PBEsol gives ZnIn2SnN4 in I-4 (+2.25% shear strain between [100] and [001]) a softest optical mode frequency at q = 0 (negative if unstable) of 123.9 cm⁻¹.
vdW-DF3-opt1 predicts that InNTi3 in Pm-3m has a softest optical mode frequency at q = 0 (negative if unstable) of 168.6 cm⁻¹.
PBEsol predicts that C2GeHf4Zn in P-6m2 has a softest optical mode frequency at q = 0 (negative if unstable) of 48.87 cm⁻¹.
Stillinger-Weber (force field) gives CdSeTeZn in R3m a softest optical mode frequency at q = 0 (negative if unstable) of 69.04 cm⁻¹.
r²SCAN predicts that Cu2GeSTe3Zn in Cm (+3.6% uniaxial strain along [010]) has a softest optical mode frequency at q = 0 (negative if unstable) of 60.28 cm⁻¹.
PBEsol predicts that MoV6 in R-3 (+3% biaxial strain in the (0001) plane, other dimensions held) has a softest optical mode frequency at q = 0 (negative if unstable) of 145.0 cm⁻¹.
PBEsol predicts that Br6PdRa in R-3m has a softest optical mode frequency at q = 0 (negative if unstable) of -30.34 cm⁻¹.
CHGNet 0.3.0 (machine-learned potential) gives CdSe4TeZn4 in R3m a softest optical mode frequency at q = 0 (negative if unstable) of 12.07 cm⁻¹.